We ran r2SCAN+rVV10 on an initially bare α-Al2O3(0001) slab carrying 0.7 adsorbed HCl per nm² (1.37 nm² surface cell) and found that its number of broken back bonds per cell is 0.0.

We ran PBE0-D3(BJ) on r2SCAN+rVV10 geometries on one H2 molecule in organosilicate glass (SiCOH) with two methyl groups to three Si (modelled as Si27C18O45H54) (at one cell's lowest site, centred 2.87 Å from the nearest atom of the undisturbed glass, closest contact H to H 2.73 Å) (remark: not checked against measurements; the glass is a bond-switching model) and found that its gas insertion energy E_ins (w.r.t. the free gas, negative for binding) is -0.13 eV.

When the reaction SiH3(g) + H* → SiH4(g) (abstraction by a radical) at a surface Ge atom on H-covered Ge(111) (1.25 nm² cell) is calculated with HSE06-D3(BJ)//r2SCAN+rVV10 (remark: r2SCAN+rVV10 missed its lab check on barriers; its electronic state is in doubt; no saddle was found; the barrier from the intact adsorbed state is unknown), the energetic span δE, max(Ej − Ei) with state j after state i, desorption included is 0.25 eV.

We ran CCSD(T)//ωB97X-D3(BJ) on the gas-phase dissociation MgClBr → MgBr + Cl (remark: not checked against measurements) and found that its bond dissociation energy D_0 is 4.72 eV.

When a missing O atom in rutile O2Sn (charge +1, spin 1/2, about C2v symmetry, nucleus: Sn with 6 O at 2.05 to 2.09 Å, 3.7 Å from the atom with the most spin, mean of 4 alike) is calculated with HSE06, the ∫(ρ↑ − ρ↓) dV over the atom's Voronoi cell is 0.004 electrons, the local s-channel spin population (PAW-sphere projection) is 0.005 electrons, the PAW-sphere p spin population of the atom is 0.001 electrons and the Nd↑ − Nd↓ in the atom's PAW sphere is 0.001 electrons.

When the reaction O-H* + O-Si(SiCl3)Cl2* → (O)2Si(SiCl3)Cl* + HCl (later ligand exchange; following O-H* + Si2Cl6 → O-Si(SiCl3)Cl2* + HCl; the grafted Si is bonded to one O of the surface; SiCl3 = trichlorosilyl) on Si(100)-(2×1), OH + H on every dimer, non-alternating (all OH on the same side of the dimer row) (1.18 nm² surface cell) is calculated with r2SCAN+rVV10 (remark: not checked against measurements), the reaction energy to the separated products at the best site found is 0.48 eV.

We ran PBE0-D3(BJ)//ωB97X-D3(BJ) on the Cl-loss channel forming InCl(AsH3)⁻ in DEA to gaseous InCl2(AsH3) (remark: not checked against measurements) and found that its thermodynamic energy threshold E_thr at 0 K is 1.63 eV.

When an O atom (bonded to 2 In and 1 Ga; 3.12 Å from the defect) at interstitial H (charge -1; as a hydroxyl; nearest metals Ga at 2.6 Å, Ga at 2.7 Å, Zn at 2.8 Å, In at 2.9 Å and In at 3.0 Å) in amorphous InGaZnO4 of low density (5.53 g/cm³) is calculated with r2SCAN (remark: not checked against measurements; a learned potential made the glass; metals trap two of the electrons, and in HSE06 such forms are almost never as stable as charge +1; includes a lasting rearrangement of the glass; without the cell's charged background, about 0.2 eV higher per unit of positive charge; with the core hole its sign may differ), the initial-state chemical shift of the O 1s binding energy from its mean in the defect-free film is -0.44 eV and the O 1s binding energy shift in the initial-state approximation, relative to the same atom without the defect is -0.62 eV.

When CH2NHCHC adsorbed on the Ni(111) surface is calculated with r2SCAN+rVV10//rev-vdW-DF2 (remark: the same calculation in rev-vdW-DF2 missed its lab check), the formation energy w.r.t. CH4(g) + NH3(g) + H2(g) is 4.20 eV.

We ran B2GP-PLYP-D3(BJ)//ωB97X-D3(BJ) on the formation of the Al(O2CH)⁺/O2CH⁻ ion pair in electron collisions with free Al(O2CH)2 molecules (remark: not checked against measurements) and found that its thermodynamic energy threshold E_thr at 0 K is 8.62 eV.

When the reaction NHNH* → 2 NH* on Mo/N-terminated β-Mo2N(001) is calculated with harmonic transition-state theory on r2SCAN+rVV10//rev-vdW-DF2 (remark: the same calculation in rev-vdW-DF2 missed its lab check on barriers), the base-10 logarithm of the forward reaction rate constant in s⁻¹ at 200 °C is 1.6, the base-10 logarithm of the forward reaction rate constant in s⁻¹ at 300 °C is 3.8, the base-10 logarithm of the forward reaction rate constant in s⁻¹ at 400 °C is 5.3, the common logarithm of the rate constant of the back reaction in s⁻¹ per site, at 300 °C and unit coverages is -8.9 and the log10 of the reactive sticking coefficient at 300 °C is 0.0.

When the reaction O(surface) + 2 HBr(g) → 2 Br(surface) + H2O(g) on initially bare wurtzite ZnO(10-10) with 0.7 O per 100 Å² each replaced by 2 Br (1.34 nm² surface cell) is calculated with r2SCAN+rVV10 (remark: not checked against measurements), the cumulative average reaction energy up to this coverage, starting from zero is -2.79 eV.

When a free-standing (112) film of 8 cation layers cut from tetragonal (P42/nmc) ZrO2 (indexed on a 3.6 × 3.6 × 5.2 Å cell, with 3 × (O replaced by NH) on each face per 37 Å² cell) is calculated with r2SCAN+rVV10 (remark: not checked against measurements), the mean metal–ligand bond length of surface NH species attached to 3 metal centres is 2.28 Å, the Bader group charge averaged over surface NH species with 3-fold cation coordination is -1.22 e, the mean metal–ligand bond length of surface NH2 species attached to 2 metal centres is 2.40 Å, the Bader group charge averaged over surface NH2 species with 2-fold cation coordination is -0.68 e, the mean d(M–O_3c) at the surface is 2.14 Å and the mean Bader charge of 3-coordinate oxygen at the surface is -1.34 e.

When a surface Hf atom (bonded to 5 O, and to 2 F of the adsorbate; 0.8 Å below the adsorbate-free surface's top heavy atom) beside reacted WF6 (split into F5W (on Hf and O) and F (on Hf)) on bare monoclinic HfO2(-111) (coverage 0.76 per nm²) is calculated with r2SCAN ΔSCF on r2SCAN+rVV10 geometries (remark: its lab check passed, but had no case like this; other products may be lower; less sure for a transition metal in a compound), the EB(Hf 4f7/2) − EB(substrate Hf 4f7/2) is 0.59 eV, the initial-state contribution to the substrate-referenced hafnium 4f7/2 binding-energy shift is 0.41 eV and the Hf 4f7/2 XPS shift due to final-state effects, measured from the substrate's own peak is 0.18 eV.

When an unsupported (110) film with a thickness of 1.9 nm, made of cubic AlRu [Pm-3m, no. 221] (9-atomic-layer slab, ordered F adsorption on the top side at a coverage of 7.9 × 10¹⁴ atoms/cm²) is calculated with PBEsol on rescaled r2SCAN geometries, the electronic density of states D(EF) per atom of the conducting material is 0.863 states/(eV atom).

We ran r2SCAN+SOC + Boltzmann transport with a constant mean free path on spinel CuRh2S4 [Fd-3m, no. 227] (relaxed using the r2SCAN functional) (remark: the same calculation in r2SCAN missed its lab check; the mean Hall coefficient's sign depends on the scattering that is assumed) and found that its low-field Hall coefficient R0 at T = 295 K is -0.172 ×10⁻¹⁰ m³/C.

We ran PBEsol on P42/nmc-phase HfO2 whose cation sites are 6.25% In and whose O sites are 1.56% vacant, the vacancies compensating the dopant (lattice-matched to the polar phase's (001) plane under -2% biaxial strain, own minimum-energy orientation, cation disorder from a single Hf30In2O63 SQS) (remark: not checked against measurements; the tetragonal cell is distorted, and is tetragonal only on average) and found that its minimum pseudocubic lattice parameter is 4.927 Å, its intermediate-length cell edge in the pseudocubic setting is 5.126 Å and its max(apc, bpc, cpc) is 5.134 Å.

When trihydrido(trimethylamine)aluminium adsorbed on methylated a-SiO2 slab modeling SiOCH, bearing 2.8 Si-CH3 groups and 1.4 OH groups per nm² (1.45 nm² supercell) is calculated with r2SCAN+rVV10 (remark: one patch of a glass that a learned potential made; the slab may have a lower form), the shortest H–H distance between the molecule and the surface is 1.54 Å and the net charge of the adsorbed molecule by Bader charge analysis is 0.06 e.

We ran PBEsol on Ta at the Σ17 (530)[001] symmetrical tilt grain boundary in body-centred cubic Mo (areal solute density 1/0.87 nm⁻²) (remark: only its sign in r2SCAN was checked against measurements) and found that its Δ(2γ_int) per solute atom in the Rice-Wang model, solute in the as-cleaved position (negative = embrittling) is 0.13 eV.

When the step with initial state cyclo[C(C(C)(CH3))CHCHC(CH)CHCH]* and final state cyclo[C(C(C)(CH3))CHCHC(C)CHCH]* + H* on Ru (10-11) is calculated with RPBE//rev-vdW-DF2 (remark: not checked against measurements), the energy of reaction with all species adsorbed separately is -0.15 eV.

We ran a collision-limit estimate on r2SCAN-D4//PBE0-D3(BJ) with Lindemann falloff on the gas-phase reaction SiI3OCH3 → SiI2OCH3 + I (remark: not checked against measurements) and found that its log10 of the upper limit to the rate constant in s⁻¹ at 300 °C in 100 Pa of N2 is -7.9.

When F-substituted O site in an a-SiO2 stack with W(110) electrodes on both sides and 1.8 more O per square nanometre (in a-SiO2, 9.6 Å from the outermost atomic plane of the electrode at interface 1, coordinated by 2 Si, 8.8×10¹³ cm⁻²) is calculated with LAK (remark: one site in one model; the defect moves or rebonds away from this site), the charge state of the defect when the electrode sets the Fermi level is 0.00 e, the change in the electrode's Bader electron count caused by the defect is 0.00 and the Bader partial charge of F is -0.88 e.

We ran harmonic transition-state theory on RPBE//rev-vdW-DF2 on the reaction CH3NH* → CH2NH* + H* on Co/Si-terminated CoSi2(110) and found that its base-10 logarithm of the forward reaction rate constant in s⁻¹ at 200 °C is 2.3, its base-10 logarithm of the forward reaction rate constant in s⁻¹ at 300 °C is 4.0, its base-10 logarithm of the forward reaction rate constant in s⁻¹ at 400 °C is 5.3 and its common logarithm of the rate constant of the back reaction in s⁻¹ per site, at 300 °C and unit coverages is 7.0.

We ran HSE06 on wurtzite ZnO co-doped with Na (8.33% of cation sites) and Ga (8.33% of cation sites) (fully relaxed Zn40Na4Ga4O48 supercell, one special quasi-random structure) (remark: not checked against measurements) and found that its longitudinal sound velocity v33^D is 6.13 km s⁻¹.